Computed values

Calculations on the reaction [C2H5O]* + HfI4 → I* + [C2H5O]HfI3 at a full inhibitor layer of ethanol (bound by EtOH + OH* → C2H5O* + H2O; 5.9 per nm²) on amorphous HfO₂ with 6.7 OH/nm² (1.19 nm² periodic slab, gas held at 10 Pa) with transition-state theory on ωB97M-V//r2SCAN+rVV10 (remark: not checked against measurements; from a constrained structure, not a true saddle; in the adsorbed product the ligand only bridges to the surface; one patch of a glass that a learned potential made; the products lie above the transition state; with estimated vibrations) yield a log10 of the reverse rate constant in s⁻¹ at 250 °C of 10.6. With transition-state theory on r2SCAN+rVV10, we obtain for the reaction Mo(CO)6 → Mo(CO)5* + CO* at a full inhibitor layer of butanethiol (bound by BuSH → C4H9S* + ½ H2; 5.9 per nm²), less one molecule per cell, on clean Mo(110) (1.54 nm² periodic slab, gas held at 10 Pa) (remark: not checked against measurements; a higher saddle may lie on the way; from a constrained structure, not a true saddle; the inhibitors move aside, over an unknown barrier; with estimated vibrations) a log10 of the reverse rate constant in s⁻¹ at 250 °C of 11.4 and a log10 of the site-normalised forward rate (s⁻¹) at 250 °C, reverse step neglected of 4.2. Calculations on the reaction [C4H9O3P]H* + Hf(NMe2)4 → [C4H9O3P]Hf(NMe2)3* + HNMe2 (Hf(NMe2)4 = tetrakis(dimethylamido)hafnium) at a full inhibitor layer of butylphosphonic acid (bound by BuPO3H2 + OH* → PC4H10O3* + H2O; 3.4 per nm²) on amorphous SiO₂ with 4.1 OH/nm² (1.45 nm² periodic slab, gas held at 10 Pa) with transition-state theory on ωB97M-V//r2SCAN+rVV10 (remark: not checked against measurements; a chelated product may be lower; from a constrained structure, not a true saddle; one patch of a glass that a learned potential made; the slab has a lower form; the top may be a constrained point on the way into the layer; with estimated vibrations) yield a log10 of the reverse rate constant in s⁻¹ at 250 °C of -8.6. With transition-state theory on rev-vdW-DF2//r2SCAN+rVV10, we obtain for the reaction [CH3O]* + Hf(NMe2)4 → NMe2* + [CH3O]Hf(NMe2)3 (Hf(NMe2)4 = tetrakis(dimethylamido)hafnium) at a full inhibitor layer of trimethoxy(propyl)silane (bound by Si(nPr)(OMe)3 → SiC5H13O2* + CH3O*; 1.7 per nm²), less one molecule per cell, on bare TiN(100) surface (1.78 nm² periodic slab, gas held at 10 Pa) (remark: not checked against measurements; from a constrained structure, not a true saddle; in the adsorbed product the ligand only bridges to the surface; its electronic state is in doubt; the constraint may raise the top; the products lie above the transition state; with estimated vibrations) a log10 of the reverse rate constant in s⁻¹ at 250 °C of 7.7.